Simulation summary

MoNiLi3O5 (space group P-1) by derived from harmonic phonons (r2SCAN, with PBEsol+U's Born charges) => volumetric lattice heat capacity CV/V at 298 K from r2SCAN harmonic phonons 3.55 MJ/(m³·K)
K2LiCuF6 (space group Fm-3m) by derived from harmonic phonons (r2SCAN, with PBEsol's Born charges) => volumetric lattice heat capacity CV/V at 298 K from r2SCAN harmonic phonons 2.92 MJ/(m³·K)